Computed values

compound	symmetry	case	theory	remark	result
a shorted capacitor of polar (Pca21) Hf0.5Zr0.5O2 (001) between Mo(110) electrodes	-	8 cation planes thick, ordered alloy, bcc Mo strained to fit the film, abrupt single-domain model, polarization counted from cubic fluorite, polarized from bottom to top, with one O vacancy between cation planes 1 and 2 from the bottom, on a site that is threefold in the bulk, one per 79 Å², neutral cell, planes counted from the interface that the polarization points away from	r²SCAN+rVV10	not checked against measurements	defect-induced band-edge shift in cation plane 7 (referenced to EF) -0.05 eV; defect-induced band-edge shift in cation plane 8 (referenced to EF) -0.01 eV
the Y vacancy on Si-terminated CrB-type YSi(110)	-	ideal cut, lowest-energy termination	DFT-PBEsol	the same calculation in r2SCAN missed its lab check on pure metals' adatoms; its lowest form is 2 × Si vacancy plus Y vacancy plus 2 × Si adatom; a lower path may exist; a lower form of the defect may exist; uses lower magnetic states in which it wasn't relaxed; this ideal face wouldn't be stable in equilibrium	migration barrier along [001] 2.11 eV; Q∥ (E_f + Em) for diffusion parallel to [001], stoichiometric crystal at 300 °C 3.65 eV; Em along [001] (from the lowest metastable state on the path) 1.27 eV; migration barrier perpendicular to [001] 4.18 eV; ΔEf + ΔEm for diffusive transport perpendicular to [001], stoichiometric crystal at 300 °C 5.73 eV; saddle-point energy Esp for jumps transverse to [001], measured from the unreconstructed defect 3.34 eV
aqueous conversion of [TiF2(OH)3(H2O)]⁻ (distorted octahedral, singlet) to [TiF2(OH)3]⁻ (trigonal bipyramidal, singlet)	-	liquid water as the balancing species	LC-ωPBE-D3(BJ)/SMD//B3LYP-D4 with no outer waters	not checked against measurements	standard ΔG at 25 °C -19.6 kJ/mol
amorphous In-Zn oxide (In:Zn = 1:2)	-	interstitial H (charge 0; as H on metal; nearest metals Zn at 1.7 Å, Zn at 1.8 Å, Zn at 2.5 Å, Zn at 3.1 Å and In at 3.3 Å)	HSE06 on r²SCAN geometries	not checked against measurements; a learned potential made the glass; the structure isn't a minimum in HSE06; this form is never the stable one in HSE06	standard deviation of the full EPR spectrum due to In, Ga and H hyperfine splittings 13.6 mT; rms EPR linewidth ΔB_rms (whole pattern, In, Ga and H hyperfine structure, top-contributing nucleus left out) 10.5 mT; spin PR (fraction of the ~160-atom supercell) 0.054
EtSH adsorbed on Ru(0001), with a quarter layer of O in hcp hollows (2×2)	-	adsorbed without dissociation, 0.99/nm²	vdW-DF2	-	shortest bond from adsorbate S to surface Ru 2.55 Å
selenium–ruthenium neutral-atom pair in isolation	-	Φ = V/VC, with VC the bare-nucleus Coulomb repulsion, lowest electronic state found	scalar-relativistic r²SCAN	not checked against measurements	Coulomb screening function at an internuclear distance of 0.7 Å 0.0227; Coulomb screening function at an internuclear distance of 0.8 Å 0.0160; Coulomb screening function at an internuclear distance of 0.9 Å 0.0113; Coulomb screening function at an internuclear distance of 1 Å 0.00792; Coulomb screening function at an internuclear distance of 1.1 Å 0.00543; Coulomb screening function at an internuclear distance of 1.2 Å 0.00365
wurtzite GaN	P63mc	Zn on Ga's site, charge -1, no free-carrier scattering, 1e20 defects/cm³, averaged over directions	r²SCAN + T-matrix and Boltzmann transport	this method missed its lab check on dopants that give free carriers; the defect's scattering is probably a little low	phonon thermal conductivity at 300 K with defect-induced force-constant changes but no mass difference 181 W/m-K
bare monoclinic HfO2(001)	-	ordered monolayer of the carboxylic acid C3H6O2 (R-COOH → RCOO* + H*, R = ethyl, H* on a surface anion), 2.53 molecules per nm², 2 per cell	rev-vdW-DF2	not checked against measurements; includes a rearrangement of the surface	energy change per molecule on reaction of the gas with the uncoated surface (negative if energy is released) -2.79 eV; monolayer formation energy per unit area from the uncoated surface and the gas (negative if favourable) -7.0 eV/nm²
gas-phase electron-impact dissociative ionization NH + e⁻ → H⁺ + N + 2e⁻	-	-	CCSD(T)//ωB97X-D3(BJ)	not checked against measurements	minimum energy thermochemically required for the reaction at 0 K 16.93 eV
CaF2-type NiSi2	-	point defect Re_Ni	RPBE	not checked against measurements	defect relaxation volume 4.4 Å3; dE_f/dε for biaxial strain in the (001) plane, tension positive -22 meV/%; strain coefficient of the formation energy for uniaxial stress along [100], tension positive -6 meV/%
cleavage of the Hf(NH3)–F bond in gas-phase HfF(NH3)	-	-	B2GP-PLYP-D3(BJ)//ωB97X-D3(BJ)	not checked against measurements	bond cleavage energy at 0 K 7.23 eV
amorphous SiO2 surface bearing 4.1 OH groups per nm²	-	reaction O-H* + WF6 → O-WF5* + HF at a full inhibitor layer of acetic acid (bound by AcOH + OH* → C2H3O2* + H2O; 3.4 per nm²), 1.45 nm² supercell, gas pressure 10 Pa	transition-state theory on HSE06-D3(BJ)//r²SCAN+rVV10	not checked against measurements; one patch of a glass that a learned potential made; the slab has a lower form; with estimated vibrations	log10(r_net / s⁻¹) per site at 250 °C, competing reactions neglected -17.4; log10(r_net / s⁻¹) per site at 400 °C, competing reactions neglected -13.8; log10(r_net / s⁻¹) per site at 550 °C, competing reactions neglected -11.4
(100) 180° DW in polar Pca21-phase ZrO2	-	with the tetragonal pattern reversed and the polar layers in register, strained across the polar axis by 0% along a and -1.5% along b	r²SCAN+rVV10	-	mean Zr bond length inside a domain 2.154 Å; mean bond distance around Zr atoms at the domain wall 2.166 Å; mean bond length of Zr at the moving wall's transition state 2.157 Å
CHNC* → CH* + CN* on Mo(111)	-	-	optB88-vdW//rev-vdW-DF2	not checked against measurements	reaction energy relative to isolated adsorbed species, without coadsorbate interactions -0.92 eV
amorphous Al2O3 bearing 7.2 OH groups per square nanometer	-	I atom (in I3Si; bonded to Si; one of 3 alike) of reacted SiI4 (split into I3Si (on O) and I (with no bond to the surface)), areal coverage of 0.90 per square nanometer	HSE06 ΔSCF on r²SCAN+rVV10 geometries	not checked against measurements; one small patch, and a learned potential made the glass; the surface is metastable, as it has a lower form; other products may be lower	ΔEB(I 3d5/2) relative to Si-bonded I in SiI4 gas -1.17 eV
Sc-doped monoclinic ZrO2 (P21/c) with Sc on 6.25% of cation sites and charge-compensating vacancies on 1.56% of O sites	-	no applied stress, one SQS realization with cell contents Zr30Sc2O63	DFT-r2SCAN	not checked against measurements	relative energy (polar Pca2_1 phase = 0) -50.8 meV per formula unit
amorphous ternary oxide containing indium and gallium in a mole ratio of 1 to 1	-	Ga atom (bonded to 5 O at 1.89 to 2.09 Å), sample 3, generated by quenching, no defect introduced	DFT-r2SCAN	such values missed their lab check; a learned potential made the glass	⁷¹Ga quadrupole coupling C_Q (eQV_zz/h) -13.1 MHz; quadrupole asymmetry parameter η 0.87
amorphous 2:3:1 indium-gallium-zinc oxide	-	Ga atom (bonded to 4 O; 2.61 Å from the defect) at interstitial H (charge +1; as a hydroxyl; nearest metals Ga at 2.4 Å, In at 2.4 Å, Zn at 2.5 Å, Ga at 2.6 Å and Ga at 2.9 Å)	HSE06 on r²SCAN geometries	such values missed their lab check; a learned potential made the glass; the sign means little, as η is near 1	⁷¹Ga quadrupole coupling C_Q (eQV_zz/h) 14.9 MHz
SiO2/4H-SiC(11-20) interface	-	added F atom (bonded to 1 Si at 1.57 Å; 0.7 Å into the amorphous SiO2 from the interface) at a Si dangling bond (backed by three C) with added F (charge +2; at the interface) in a stack	DFT-HSE06	one small model of the interface; includes a wider rearrangement of the stack	ground-state IAO charge of F -0.50 e
reaction of adsorbed MoO(OH)Br2 with adsorbed H to form adsorbed MoOBr2 and adsorbed H2O on the Si-terminated (110) facet of Mo3Si	-	-	harmonic transition-state theory on r²SCAN+rVV10//rev-vdW-DF2	the same calculation in rev-vdW-DF2 missed its lab check on barriers	log10 of the forward rate coefficient in s⁻¹ per surface site at 200 °C, for unit coverages of the reactants -3.2; log10 of the forward rate coefficient in s⁻¹ per surface site at 300 °C, for unit coverages of the reactants -0.2; log10 of the forward rate coefficient in s⁻¹ per surface site at 400 °C, for unit coverages of the reactants 1.9; log10 of the site-normalized backward rate constant in s⁻¹ at unit coverages, 300 °C 1.9
Ge in place of one Si atom 3.0 Å below the Co/Si-terminated CoSi(100) surface	-	-	BEEF-vdW on rescaled rev-vdW-DF2 geometries	the same calculation in rev-vdW-DF2 missed its lab check on pure metals; the clean slab may be magnetic	energy to replace one silicon atom with germanium using the elemental solids as reservoirs 1.02 eV
oxygen vacancy near the a-HfO2/a-InGaZn4O7 interface	-	d = 0.2 Å from interface 1 into a-HfO2, first shell 2 Hf / 1 Zn	DFT-HSE06	one site in one model	net spin magnetic moment in charge state 0 0.00 Bohr magnetons; min. Hf-Zn distance across vacancy (charge state 0) 2.87 Å
aqueous cleavage of the Si-O bond of Si(OH)-O at a bridgehead of the cage Si(OSiH2O)3SiH (a cluster model of SiO2) by OH⁻	-	with 3 extra explicit water molecules and 1 M etchant, via an associative route	r²SCAN-D4/SMD//B3LYP-D4	this method missed its lab check	ΔG‡ at 25 °C (maximum rise in G from the reactants or any prior minimum) 58.0 kJ/mol; log10 of the pseudo-first-order Eyring rate constant per bond in s⁻¹ at 25 °C and 1 mol/L etchant 2.6
hcp Ru(11-20) under a thin melt-quenched Al2O3 layer	-	layer of 50 atoms per nm², mean of 2 samples, 80 Å² surface cell	DFT-r2SCAN	not checked against measurements; a learned potential made the layer	k∥-conserving fraction of electron reflection 0.56; interband reflection fraction for electrons 0.53
bare Ir(111)	-	F atom (in F5Mo; bonded to Mo, and to Ir of the surface; one of 2 alike) of the adsorbed product of the step MoF6 → MoF5* + F*, coverage 0.98 per nm²	PBEsol ΔSCF on r²SCAN+rVV10 geometries	its lab check passed, but had no case like this; the product may have lower forms	Fermi-referenced F 1s XPS binding energy calibrated to a single measured peak 683.16 eV
β-Si3N4 (0001) facet functionalized with NH2 at 6.0/nm² and NH at 6.0/nm²	-	Hf atom (in ClH7HfN3Si; bonded to 3 N, and to 4 N of the surface) of the adsorbed product of the step Hf-N-H* + SiH2Cl2 → Hf-N-SiH2Cl* + HCl (earlier: HfCl4 binds at N-H and loses Cl as HCl, then NH3 replaces the grafted group's Cl with NH2, releasing HCl (three times)), areal coverage of 0.67 per square nanometer	PBEsol ΔSCF on r²SCAN+rVV10 geometries	its lab check passed, but had no case like this; its calibration, in a metal, may not carry over; the product may have lower forms; less sure for a transition metal in a compound	Hf 4f7/2 binding energy (referenced to the vacuum level of the adsorbate-free surface, calibrated to one measured line) 19.00 eV
amorphous 10:1:1 indium-gallium-zinc oxide	-	O atom (bonded to 4 In; 3.55 Å from the defect) at interstitial H (charge +1; as a hydroxyl; nearest metals Zn at 2.4 Å, In at 2.6 Å, Ga at 2.6 Å, In at 2.7 Å and In at 2.8 Å)	DFT-r2SCAN	not checked against measurements; a learned potential made the glass; without the cell's charged background, about 0.2 eV higher per unit of positive charge; with the core hole its sign may differ	O 1s binding energy shift in the initial-state approximation, relative to the O mean in the pristine film 0.48 eV; ΔEB(O 1s, initial state) with respect to the same site in the defect-free cell 0.04 eV
TiN(100) (clean surface)	-	reaction [C5HF6O2]* + Ru(tmm)(CO)3 → [C5HF6O2]Ru(tmm)(CO)2* + CO (Ru(tmm)(CO)3 = tricarbonyl(trimethylenemethane)ruthenium) at a full inhibitor layer of hexafluoroacetylacetone (enol) (bound by Hhfac → C5HO2F6* + ½ H2; 2.8 per nm²), less one molecule per cell,, slab cell with a surface area of 1.78 nm²	rev-vdW-DF2//r²SCAN+rVV10	not checked against measurements; a structure isn't fully relaxed; from a constrained structure, not a true saddle; its electronic state is in doubt	ETS − E(separated reactants) 2.98 eV; ΔE‡ (from the adsorbed state) 3.40 eV
rutile GeO2	P42/mnm	interstitial W	DD-RSH-CAM	a lower state may be missing; the guest may have taken a host atom's site; spin-orbit coupling matters here, and is left out; less sure for a partly filled d or f shell; an unsure finite-size correction; the host's gap may be too wide; this method missed its lab check	transition level (6+/5+) above Ev 2.10 eV; transition level (6+/5+) below Ec 3.13 eV
amorphous InGaZnO4 quenched at 3 K/ps	-	O atom (bonded to 1 Ga and 3 Zn; 3.21 Å from the defect) at an O vacancy (charge 0; the missing O was bonded to 2 In, 1 Ga and 1 Zn; nearest metals Ga at 1.5 Å, Zn at 1.8 Å, In at 2.0 Å, In at 2.5 Å and Zn at 3.3 Å)	HSE06 on r²SCAN geometries	such values missed their lab check; a learned potential made the glass	C_Q(¹⁷O) 2.78 MHz
bare (0001)-oriented cobalt surface	-	C atom (in C6H5S; bonded to H and 2 C, and to Co of the surface; C-C 1.43 to 1.44 Å, C-surface Co 2.04 Å; one of 2 alike) of reacted PhSH (split into C6H5S (on Co) and H (on Co)), areal coverage of 1.19 per square nanometer	PBEsol ΔSCF on r²SCAN+rVV10 geometries	its lab check passed, but had no case like this; other products may be lower	Fermi-referenced C 1s XPS binding energy calibrated to a single measured peak 284.38 eV
amorphous ternary oxide containing indium and zinc in a mole ratio of 2 to 1	-	O atom (bonded to 2 In and 2 Zn; 3.86 Å from the defect) at an O vacancy holding one H (charge -1; as H on metal; the missing O was bonded to 3 In and 1 Zn; nearest metals Zn at 1.8 Å, In at 1.8 Å, In at 2.2 Å, Zn at 2.9 Å and In at 3.2 Å)	HSE06 on r²SCAN geometries	such values missed their lab check; a learned potential made the glass; it may ionize in a larger cell; metals trap two of the electrons, and in HSE06 such forms are almost never as stable as charge +1	C_Q(¹⁷O) 2.36 MHz